Calculated properties

[GGA-PBE] wurtzite GaN (space group P6₃mc): ε∞ (isotropic average) = 5.813, directionally averaged long-wavelength refractive index = 2.411 [lab value: electronic permittivity 5.47, refractive index 2.4 (wurtzite, at 555 nm, 300 K)]
[GGA-PBEsol] Mg₂ZnCdO₄ (space group P4̄m2), m/n superlattice, m = 1, n = 1: ε∞ (isotropic average) = 4.207, directionally averaged long-wavelength refractive index = 2.051
[GGA-PBE] rock-salt CsBr: ε∞ (isotropic average) = 2.506, directionally averaged long-wavelength refractive index = 1.583, birefringence (ne − no) = 0.000 [lab value: CsBr (Pm-3m): electronic permittivity 2.83; CsBr (cubic, Pm-3m): refractive index 1.6711 (single crystal, at 2000 nm, 298 K)]
[GGA-PBEsol] A-type Y₂O₃ (space group P3̄m1): ε∞ (isotropic average) = 4.477 [lab value: Y2O3 (Ia-3): electronic permittivity 3.64]
[GGA-PBEsol] TiGeO₄ (space group I4̄m2), m/n superlattice, m = 1, n = 1: ε∞ (isotropic average) = 5.332, directionally averaged long-wavelength refractive index = 2.309, birefringence (ne − no) = 0.015
[PBE+D3(BJ)] 2H-WSe₂ (space group P6₃/mmc): ε∞ (isotropic average) = 13.06, directionally averaged long-wavelength refractive index = 3.614 [lab value: refractive index 4.5 (at 589 nm, only one index listed)]
[GGA-PBEsol] anatase (TiO₂): ε∞ (isotropic average) = 6.716, directionally averaged long-wavelength refractive index = 2.591, birefringence (ne − no) = -0.113 [lab value: electronic permittivity 6.25 (anatase, at 600 nm), refractive index 2.534 (anatase, single crystal, at 589 nm, mean of principal indices), size of the birefringence 0.0732 (anatase, at 589 nm, 298 K)]
[GGA-PBE] Cs2Na2TeS (space group P4mm), 1 + 1 superlattice: ε∞ (isotropic average) = 4.140, directionally averaged long-wavelength refractive index = 2.035, birefringence (ne − no) = -0.020
[GGA-PBEsol] GaBP2O8 (space group P-4), 1 + 1 superlattice: ε∞ (isotropic average) = 2.589, directionally averaged long-wavelength refractive index = 1.609, birefringence (ne − no) = 0.037
[GGA-PBEsol] YAlN₂ (space group P3m1): ε∞ (isotropic average) = 6.255
[GGA-PBEsol] Ba₂F₂BrCl (space group P4mm), m/n superlattice, m = 1, n = 1: ε∞ (isotropic average) = 3.218, directionally averaged long-wavelength refractive index = 1.794, birefringence (ne − no) = -0.020
[GGA-PBEsol] FeSeS (space group P2/m), m/n superlattice, m = 1, n = 1 (remark: doubtful): ε∞ (isotropic average) = 24.25, directionally averaged long-wavelength refractive index = 4.925
[PBE+D3(BJ)] MoWS₂Se₂ (space group P6̄m2), m/n superlattice, m = 1, n = 1 (remark: doubtful): ε∞ (isotropic average) = 13.32, directionally averaged long-wavelength refractive index = 3.649
[GGA-PBE] Mg₂TeSe (space group P4/mmm), m/n superlattice, m = 1, n = 1 (remark: doubtful): ε∞ (isotropic average) = 7.740, directionally averaged long-wavelength refractive index = 2.782
[GGA-PBEsol] AlGaPAs (space group P3m1), 3 + 3 superlattice (remark: doubtful): ε∞ (isotropic average) = 10.32, directionally averaged long-wavelength refractive index = 3.213
[PBE+D3] AlInPBr (space group Pm), 2 + 2 superlattice: ε∞ (isotropic average) = 11.04